Computed values

Q: What does EAM (force field) give for Pd (Fm-3m)?
A: The shear modulus (VRH average) is 49.38 GPa, the Young's modulus (Voigt–Reuss–Hill average) is 136.6 GPa, the C11 is 232.8 GPa, the C12 is 175.7 GPa, the C44 is 71.30 GPa and the Voigt-Reuss-Hill Poisson ratio ν_VRH is 0.383.
Experiment gives it a shear modulus of 44 GPa (fcc), a Young's modulus of 121 GPa (fcc, 293 K, dynamic), a C11 of 227.1 GPa (cubic, single crystal), a C12 of 176 GPa (fcc, 298 K), a C44 of 71.37 GPa (single crystal, 293 K, ultrasonic) and a Poisson's ratio of 0.39 (296 K, annealed).

Task: estimate the Stillinger-Weber (force field) result for CdHg5S6 (P31m).
Answer: shear modulus (VRH average) 26.72 GPa, Young's modulus (Voigt–Reuss–Hill average) 70.79 GPa, maximum phonon frequency at Γ (simulation cell) 356.0 cm⁻¹, E_mix (ref. CdS and HgS, both P63mc) 0.018 meV/atom, Voigt-Reuss-Hill Poisson ratio ν_VRH 0.325 and speed of sound (longitudinal, polycrystalline) 3.776 km/s